Simulation summary

r²SCAN run on orthorhombic GeNiRh2 (Fmmm) finished: unscreened Drude plasma energy = 3.43 eV, lowest of the three principal unscreened plasma energies = 3.08 eV, lowest plasmon excitation energy = 17.40 eV, localized surface plasmon resonance quality factor −ε_1/ε_2 at 633 nm = 0.03, percentage of solar radiation absorbed by an opaque slab = 39 %, luminous transmittance of a 10 nm thick film = 17 %